ωB97M-V//ωB97X-D3(BJ) gives gaseous SnCl3(NEt2) (name: trichloro(diethylamido)tin) (remark: not checked against measurements; the ion is at best metastable) an adiabatic ionization energy of 8.12 eV. r²SCAN+rVV10 gives anatase TiO$_{2}$ (001) (bulk I41/amd, free-standing slab, 6 cation layers) (clean surface) (remark: not checked against measurements) a mean bond length in cation layer 1 (counted from the surface, mean of both faces) of 1.879 Å, a mean bond length in cation layer 2 (counted from the surface, mean of both faces) of 1.943 Å and a mean bond length in cation layer 3 (counted from the surface, mean of both faces) of 1.944 Å. rev-vdW-DF2 gives an ordered monolayer of the silanetriol C6H8O3Si (O-H* + R-Si(OH)3 → O-Si(OH)2R* + H2O, R = phenyl) on hydroxylated α-quartz SiO$_{2}$(0001) (9.7 geminal silanols/nm²) (molecules packed at 3.25 per nm², 2 to a cell) (remark: not checked against measurements; the silanes aren't cross-linked) a reaction energy per molecule (from the uncoated surface and the gas, negative if favourable) of -0.64 eV and a reaction energy per area (from the uncoated surface and the gas, negative if favourable) of -2.1 eV/nm². transition-state theory on HSE06-D3(BJ)//r²SCAN+rVV10 gives bis(ethylcyclopentadienyl)ruthenium adsorbed on a full inhibitor layer of aniline (bound by aniline + OH* → C6H6N* + H2O; 4.5 per nm²) on amorphous Al$_{2}$O$_{3}$ with 7.2 OH/nm² (1.11 nm² supercell, gas pressure 10 Pa) (remark: not checked against measurements; one patch of a glass that a learned potential made; the slab has a lower form; with estimated vibrations) a log10 of the equilibrium fractional coverage by the intact molecule, ignoring reactions (250 °C) of -8.2. optB88-vdW//r²SCAN+rVV10 predicts that the reaction O-H* + Ru(tmm)(CO)3 → O-Ru(CO)3(tmm·H)* (Ru(tmm)(CO)3 = tricarbonyl(trimethylenemethane)ruthenium) on hydroxylated monoclinic ZrO$_{2}$(-111) facet bearing 4.5 bridging OH groups per square nanometer (cell footprint 1.33 nm²) (remark: not checked against measurements) has a reaction energy (from the separated reactants to the adsorbed products) of -0.65 eV. scalar-relativistic r²SCAN predicts that a pair of neutral V and Xe atoms in vacuum (unrestricted formalism, lowest electronic state obtained) has an expectation value of S² (0.3 Å apart) of 0.75, an expectation value of S² (0.35 Å apart) of 0.76, an expectation value of S² (0.4 Å apart) of 3.75, an expectation value of S² (0.45 Å apart) of 3.76, an expectation value of S² (0.5 Å apart) of 3.76 and an expectation value of S² (0.6 Å apart) of 3.76. RPBE ΔSCF on r²SCAN+rVV10 geometries gives a C atom (bonded to 3 H and C; one of 3 alike) of intact adsorbed tBuNH2 on clean Ru(0001) surface (adsorbate coverage of 0.99 per nm²) (remark: its lab check passed, but had no case like this) a core-level C 1s binding energy (from the Fermi level, calibrated to one measured line) of 284.64 eV. DFT-PBEsol predicts that a substitutional palladium impurity (PdTa) in bcc tantalum (remark: this method missed its lab check) has an isotropic principal value of the elastic dipole (positive if it expands the crystal) of -4.7 eV. r²SCAN+rVV10 gives a single Cu adatom on the Co_0.75Mn_0.25 top layer of Co(0001) (remark: this method missed its lab check on metal adatoms; the added element's arrangement is assumed) an adsorption energy from the free atom (negative if bound) of -3.740 eV. HSE06 on r²SCAN geometries predicts that an O atom (bonded to 1 In and 2 Ga; 3.86 Å from the defect) at interstitial H (charge -1; as a hydroxyl; nearest metals Ga at 2.5 Å, In at 2.7 Å, Zn at 3.0 Å, In at 3.4 Å and In at 3.5 Å) in amorphous InGaZnO4 (cooled at 270 K/ps) (remark: such values missed their lab check; a learned potential made the glass; it may ionize in a larger cell; metals trap two of the electrons, and in HSE06 such forms are almost never as stable as charge +1) has a quadrupole coupling C_Q of ¹⁷O of 5.23 MHz. DFT-r2SCAN predicts that Li_Cd at the (111) intrinsic stacking fault in cadmium telluride [F-43m, #216] (charge state -1) has a Bader charge of Li (on the site nearest the fault plane) of 0.88 e, a distance from Li to its nearest atom (on the site nearest the fault plane) of 2.756 Å, a Bader charge of Li (far from the fault) of 0.88 e and a distance from Li to its nearest atom (far from the fault) of 2.75 Å. r²SCAN on r²SCAN+rVV10 geometries predicts that a C atom (in C7H18NSi, which has no bond to the surface; bonded to 3 H and Si; C-Si 1.85 Å; one of 2 alike) of reacted trimethyl(pyrrolidino)silane (turned into C7H18NSi (with H from the slab, with no bond to the surface)) on O-terminated TiN(111) (1 ML of O on the sites of the next N layer, with H on one third of the O atoms) (adsorbate coverage of 1.08 per nm²) (remark: an idealized termination; other products may be lower) has a Bader charge of C (ground state) of -0.81 e. DFT-r2SCAN gives an O atom (bonded to 3 In and 1 Ga at 1.99 to 2.24 Å) in amorphous 4:1:1 indium-gallium-zinc oxide (quenched structure 4, no defects) (remark: such values missed their lab check; a learned potential made the glass) a quadrupole coupling C_Q of ¹⁷O of 2.96 MHz and a field-gradient asymmetry η of 0.71. r²SCAN+rVV10//rev-vdW-DF2 gives an adlayer of SiH3 on Rh(211) (1.07 nm² cell) (remark: at best metastable in rev-vdW-DF2; the slab's lower magnetic state isn't used) a mean formation energy per adsorbate (0.9 per nm², against SiH4(g) and H2(g)) of -2.86 eV. DFT-PBEsol gives the band of the antisymmetric N-H stretch of NH2 bonded to Hf and Si (mixed with the N-H stretch of weakly hydrogen-bonded NH bonded to two Si; one mode per cell) at the reacting site after the step N-H* + Hf(NMe2)4 → N-Hf(NMe2)3* + HNMe2 on β-Si$_{3}$N$_{4}$(0001) functionalized with NH$_{2}$ at 6.0/nm² and NH at 6.0/nm² (cell covering 1.5 square nanometres) (remark: the product may have lower forms) a mean length of the stretching bonds of 1.027 Å. RPA@PBEsol//r²SCAN+rVV10 gives SiMe3(NMe2) adsorbed on bare Ge(100), with buckled dimers (p(2×2)) (molecularly adsorbed at 0.78 per nm²) (remark: not checked against measurements) an adsorption energy (negative if bound) of -1.26 eV. r²SCAN+rVV10 predicts that a freestanding HfO$_{2}$ membrane with (110) faces and 8 cation layers, derived from the tetragonal P42/nmc polymorph (indexed with a = 3.6 Å, b = 3.6 Å, c = 5.2 Å, coverage of 2 H$_{2}$O per 26 Å² on each surface) (remark: not checked against measurements; it may have no barrier to the lower form; only metastable) has a mean bond length of OH bound to 2 cations (at the surface) of 2.20 Å and a mean Bader charge of OH bound to 2 cations (at the surface) of -0.68 e. r²SCAN+rVV10 predicts that the band of the Al-N stretch of NH bonded to Al and Hf (mixed with the motion of the slab's own bonds; one mode per cell) at the reacting site after the step N-H* + Hf(NMe2)4 → N-Hf(NMe2)3* + HNMe2 on AlN(10-10), with one NH2 on each top Al and one H on each top N (0.9 nm² cell) (remark: not checked against measurements; noisy force constants; the product may have lower forms) has an infrared intensity (per cell, field normal to the surface) of 47 km/mol. r²SCAN+rVV10 predicts that Sc-substituted GaN in the zinc blende structure, with a Sc cation site fraction of 41.7% (0 GPa, Ga$_{28}$Sc$_{20}$N$_{48}$ quasirandom supercell, single configuration) (remark: not checked against measurements) has an energy relative to the wurtzite phase of 45.1 meV per formula unit. transition-state theory on optB88-vdW//r²SCAN+rVV10 predicts that the reaction O-[C3H9Si]* + MoO2Cl2 → O-MoOCl2(O[C3H9Si])* at a full inhibitor layer of (dimethylamino)trimethylsilane (bound by SiMe3(NMe2) + H* → SiC3H9* + C2H7N; 2.5 per nm²), less one molecule per cell, on amorphous Si$_{2}$N$_{2}$O functionalized with NH$_{2}$ at 1.7/nm², OH at 3.4/nm² and NH at 3.4/nm² (1.18 nm² supercell, gas pressure 10 Pa) (remark: not checked against measurements; an unconfirmed saddle; its edge-sharing tetrahedra may be unusually reactive; one patch of a glass that a learned potential made; the slab has a lower form; with estimated vibrations) has a log10 of the rate constant of the reaction from the adsorbed state in s⁻¹ (400 °C) of -3.6. ωB97M-V/C-PCM//B3LYP-D4 predicts that H$_{3}$O⁺-mediated Si–N hydrolysis in the SiN_x cluster model Si(NH$_{2}$)$_{2}$F-NHSiH$_{3}$ in aqueous acid (no further explicit waters, etchant at 1 mol/L, associative path) (remark: this method missed its lab check; probably overstates the barrier, as another protonated group would leave first; a lower path may exist; with so few waters the separated reactants lie too high, so the etchant seems too reactive; ωB97M-V's Si-N barriers are far below those from measured etch rates) has a Gibbs energy barrier at 25 °C (largest rise from the reactants or any minimum reached first) of 129.7 kJ/mol and a log10 of the Eyring rate per bond in s⁻¹ (25 °C, 1 mol/L of etchant) of -9.9. DFT-r2SCAN gives a Si dangling bond (backed by two Si and one O) near the interface of SiO2 on Si(001) (model 3) (0.7 Å into the Si from interface 2, total charge 0, reaction: Si-H → H in one of that atom's back bonds) (remark: one path at one site in one model; the same calculation in HSE06 missed its lab check) a forward barrier of 1.87 eV, a reverse barrier of 0.04 eV and a reaction energy (final less initial state) of 1.83 eV. rev-vdW-DF2 gives an adlayer of Me-amd on Al/Sc-terminated Al$_{3}$Sc(111) (2.03 nm² cell, Me-amd: N,N'-dimethylacetamidinate) (remark: not checked against measurements; a forced packing, past saturation) a mean formation energy per adsorbate (4.4 per nm², against CH4(g), NH3(g) and H2(g)) of 3.94 eV. HSE06 ΔSCF on r²SCAN geometries predicts that the indium–carbon complex (In$_\text{Si}$–C$_\text{i}$) in c-silicon (charge -1, atom: C with 3 Si at 1.76 to 1.78 Å, part of the defect) (remark: such values missed their lab check; one k-point can split like atoms by about 0.3 eV) has a core-level C 1s binding-energy shift (relative to C on Si's site at charge 0) of -3.06 eV. LAK on r²SCAN geometries predicts that an O atom (bonded to 1 Ga and 3 Zn; to 1 Ga and 2 Zn without the defect; 3.40 Å from the defect) at interstitial H (charge -1; as a hydroxyl; nearest metals Zn at 2.5 Å, Ga at 2.6 Å, Zn at 2.6 Å, Zn at 2.6 Å and Zn at 2.6 Å) in a-Ga-Zn-O (cation ratio Ga:Zn = 1:1) (remark: such values missed their lab check; a learned potential made the glass; it may ionize in a larger cell; metals trap two of the electrons, and in HSE06 such forms are almost never as stable as charge +1; includes a lasting rearrangement of the glass) has a quadrupole coupling C_Q of ¹⁷O of 4.18 MHz. DFT-r2SCAN gives germanium telluride [R3m, #160] (polar rhombohedral structure, in tension along [10-10], other stresses relaxed) a Young's modulus (at small strain) of 65 GPa. DFT-HSE06 predicts that interstitial N in a stack of monoclinic HfO2(001) between TaC(001) electrodes (2.0 Å from the electrode's outer plane at interface 1, 7.5×10¹³ per cm²) (remark: one site in one model; the defect moves or rebonds away from this site; not checked against measurements) has a formation energy at the electrode's Fermi level (against N2 molecules) of -1.82 eV. DFT-r2SCAN gives an O atom (bonded to 3 In and 1 Zn; 3.87 Å from the defect) at interstitial H (charge -1; as H on metal; nearest metals In at 1.9 Å, In at 2.0 Å, Ga at 2.8 Å, Ga at 3.0 Å and In at 3.5 Å) in amorphous 3:2:1 indium-gallium-zinc oxide (remark: not checked against measurements; a learned potential made the glass; the structure isn't a minimum in HSE06; usually not the lowest form at this charge; without the cell's charged background, about 0.2 eV higher per unit of positive charge; with the core hole its sign may differ) an initial-state O 1s binding-energy shift (relative to its element's mean in the defect-free film) of 0.21 eV and an initial-state O 1s binding-energy shift (relative to the same atom without the defect) of -0.24 eV. ωB97M-V/SMD//B3LYP-D4 gives the aqueous cleavage of the B-O bond of B(OH)2-OPO(OH)2 (a cluster model of borophosphosilicate glass) by F⁻ (3 added explicit waters, c(etchant) = 1 mol/L, along the associative path) (remark: this method missed its lab check; the change with temperature is unreliable) a Gibbs energy barrier at 80 °C (largest rise from the reactants or any minimum reached first) of 32.4 kJ/mol and a log10 of the Eyring rate per bond in s⁻¹ (80 °C, 1 mol/L of etchant) of 8.1. CCSD(T) with measured sublimation enthalpies and rev-vdW-DF2's formation energy of the solid predicts that the reaction 2 Ni(Me-amd)2(g) + 1/2 Si2H6(g) → Ni2Si(s) + 4 CH3CHNCH3(g) + 4 HCN(g) + 7/2 H2(g) (Me-amd: N,N'-dimethylacetamidinate) has a reaction enthalpy at 298 K of 2.38 eV. transition-state theory on r²SCAN+rVV10 gives one CO molecule in organosilicate glass (SiCOH) in porous form (methyl:Si = 2:3, cell formula Si$_{27}$C$_{18}$O$_{45}$H$_{54}$) (at the bottleneck of one simulation cell, centered 2.93 Å from the nearest atom of the unperturbed glass, shortest guest–host contact C···H 2.85 Å) (remark: not checked against measurements; the glass is a bond-switching model; what the saddle joins is unconfirmed; a lower path may be missing; the top is approximate, as no saddle converged; uncertain by an order of magnitude or more; a real film may be far more permeable) a log10 of the permeability in mol/(m s Pa) (that cell's, dilute gas, 25 °C) of -11.7, a log10 of the permeability in mol/(m s Pa) (that cell's, dilute gas, 200 °C) of -12.2 and a log10 of the permeability in mol/(m s Pa) (that cell's, dilute gas, 400 °C) of -12.4. RPBE on rescaled r²SCAN geometries predicts that the B-C interstitial pair in copper [Fm-3m, #225] (separated by 3.87 Å, 1 host atom adjacent to both, 6 Cu around B, 6 Cu around C, 108-site supercell) (remark: not checked against measurements; the lone B has another site of nearly the same energy) has a binding energy (positive if they attract) of 0.132 eV.